compound & system & method & remark & result \\
\hline
Ru(Me-amd)2(CO)2 adsorbed on Ru(0001) precovered with 5.7 NH per nm² & 1.59 nm² cell, Me-amd: N,N'-dimethylacetamidinate & rev-vdW-DF2 & this method missed its lab check on clean surfaces & adsorption energy, with more negative values meaning stronger binding -3.36 eV; change in E_ads with respect to the pristine surface (positive = less strongly bound) 1.36 eV \\
MoOF4 adsorbed on Mo(110) precovered with 7.1 CH3 per nm² & 1.12 nm² cell & rev-vdW-DF2 & this method missed its lab check on clean surfaces; the layer rearranges into a higher form than its reference, and a lower one may exist & adsorption energy, with more negative values meaning stronger binding -1.82 eV \\
CH3CH2CH2CH3 on the Al/Cu-terminated η2-CuAl(001) surface, with a the longest and b the shortest cell axis & - & r²SCAN+rVV10//rev-vdW-DF2 & the same calculation in rev-vdW-DF2 missed its lab check & adsorption energy, with more negative values meaning stronger binding -0.41 eV; ΔE_form (ref. CH4(g) and H2(g)) 1.81 eV \\
Ir(acac)(CO)2 adsorbed on Ir(111) precovered with 5.6 NH per nm² & 1.61 nm² cell, acac: acetylacetonate & rev-vdW-DF2 & this method missed its lab check on clean surfaces; the layer has a lower arrangement that the search missed; the search may have missed a lower arrangement of the layer & adsorption energy, with more negative values meaning stronger binding -2.39 eV \\
Ru(EtCp)2 adsorbed on hydroxylated monoclinic HfO2(001), with 7.6 bridging OH per nm² & molecular adsorption, coverage 0.95 nm⁻² & HSE06-D3//r²SCAN+rVV10 & not checked against measurements & E_ad (negative values indicate attraction to the surface) -1.27 eV \\
Ni(acac)2 adsorbed on Ni/Si-terminated NiSi(010) (axes b < a < c) & acac: acetylacetonate & rev-vdW-DF2 & this method missed its lab check & adsorption energy, with more negative values meaning stronger binding -3.76 eV; formation energy ΔE_f with respect to solid nickel and gaseous CH4, H2O and H2 7.39 eV \\
Co(CO)3(NO)(ads) on (Al,Co)-terminated CoAl(110) (Co precoverage = 17.6 atoms/nm²) & slab area 0.91 × 10⁻¹⁴ cm² per cell & rev-vdW-DF2 & this method missed its lab check on clean surfaces; it may split as it lands & adsorption energy, with more negative values meaning stronger binding -4.00 eV \\
Ta(NMe2)5 adsorbed on fluorinated anatase TiO2(101), with 5.2 terminal F and 5.2 bridging F per nm² & molecular adsorption, coverage 0.86 nm⁻² & rev-vdW-DF2//r²SCAN+rVV10 & not checked against measurements; the gap nearly closes, so it's sensitive to the cell and method & E_ad (negative values indicate attraction to the surface) -1.44 eV \\